Computed values

At the r²SCAN + T-matrix and Boltzmann transport level, an In atom occupying a C lattice site in 4H-carborundum (No. 186) (4H polytype, hexagonal (h) C site, charge -1, no free-carrier scattering, averaged over directions) (remark: this method missed its lab check on dopants that give free carriers; the defect's scattering is probably a little low; rough, as it's largely extrapolated to long waves) shows a phonon thermal conductivity at 300 K and a defect density of 1 × 10²¹ cm⁻³ of 45.1 W/(m·K).
At the PBEsol (partly with r²SCAN force constants) + T-matrix and Boltzmann transport level, Ca on Ga's site in wurtzite GaN (P63mc) (charge -1, no free-carrier scattering, 1e20 defects/cm³, averaged over directions) (remark: the same calculation in r2SCAN missed its lab check on dopants that give free carriers; the defect's scattering is probably a little low) shows a κL (300 K, defect IFC perturbation only) of 119 W/(m·K).
At the HSE06 (partly with r²SCAN force constants) + T-matrix and Boltzmann transport level, a W substitutional in carbon (No. 227) (neutral, 2 unpaired electrons) (remark: the same calculation in r2SCAN missed its lab check; leaves out scattering by the defect's spin or reorientation; rough, as it's largely extrapolated to long waves; from a small supercell, whose images affect the defect strongly) shows a phonon thermal conductivity at 300 K and a defect density of 1 × 10²¹ cm⁻³ of 83.2 W/(m·K).
At the PBEsol (partly with r²SCAN force constants) + T-matrix and Boltzmann transport level, a W atom occupying an In lattice site in bixbyite diindium trioxide (C2-symmetric In site, charge +3, no free-carrier scattering, 1e20 defects/cm³) (remark: the same calculation in r2SCAN missed its lab check on dopants that give free carriers; the defect's scattering is probably a little low) shows a κL (300 K, defect IFC perturbation only) of 10.5 W/(m·K).
At the HSE06 (partly with r²SCAN force constants) + T-matrix and Boltzmann transport level, a C atom occupying a N lattice site in beta-trisilicon tetranitride (No. 176) (2c (on the threefold axis) N site, charge -1, no free-carrier scattering, 1e20 defects/cm³, averaged over directions) (remark: the same calculation in r2SCAN missed its lab check on dopants that give free carriers; the defect's scattering is probably a little low; the change in the bonds probably reaches beyond the atoms calculated; this method makes the pure crystal's conductivity far too high) shows a κL (300 K, defect IFC perturbation only) of 174 W/(m·K).
According to HSE06 (partly with r²SCAN force constants) + T-matrix and Boltzmann transport, a Cl atom occupying a N lattice site in boron nitride (No. 216) (charge +1, 1 unpaired electron, no free-carrier scattering, 1e20 defects/cm³) (remark: the same calculation in r2SCAN missed its lab check on dopants that give free carriers; the defect's scattering is probably a little low; leaves out scattering by the defect's spin or reorientation) has a lattice thermal conductivity at 300 K with a boundary scattering length of 20 nm of 55.4 W/(m·K), a lattice thermal conductivity at 300 K with a boundary scattering length of 100 nm of 132 W/(m·K) and a lattice thermal conductivity at 300 K with a boundary scattering length of 1000 nm of 251 W/(m·K).
At the HSE06 (partly with r²SCAN force constants) + T-matrix and Boltzmann transport level, a Fe atom occupying an In lattice site in cubic indium monophosphide (No. 216) (neutral, 5 unpaired electrons, 1e20 defects/cm³) (remark: the same calculation in r2SCAN missed its lab check; leaves out scattering by the defect's spin or reorientation) shows a lattice thermal conductivity at 300 K with defect scattering from the mass difference only of 46.2 W/(m·K) and a κL (300 K, defect IFC perturbation only) of 55.0 W/(m·K).
According to HSE06 (partly with r²SCAN force constants) + T-matrix and Boltzmann transport, a Ru atom occupying an Al lattice site in 2H-aluminium nitride (charge +1, no free-carrier scattering, 1e20 defects/cm³, averaged over directions) (remark: the same calculation in r2SCAN missed its lab check on dopants that give free carriers; from a small supercell, whose images affect the defect strongly) has a lattice thermal conductivity at 300 K with defect scattering from the mass difference only of 152 W/(m·K).